DFT results

With full matrix elements in PBEsol, on HSE06's bands, we obtain for LiNbO3-type ZnSnO3 (carriers: electrons) an electron mobility from full matrix elements of 250 cm²/(V s).